DFT results

With PBEsol+SOC, we obtain for the (100) CeTeCl surface in P4/nmm, tetragonal (6.6 Å film) a specific surface energy of 0.48 J/m².
Calculations on NaZnAsO4 in I-4, tetragonal with mBEEF yield a theoretical bandgap energy of 3.64 eV.